First-principles data

- nitrosonium hexafluoroarsenate ((NO)(AsF$_{6}$)) (P1): HSE06 calculated E$_{g}$^dir 5.19 eV
- MgZnSb$_{2}$ (Pca2$_{1}$): HSE06 calculated E$_{g}$^dir 0.68 eV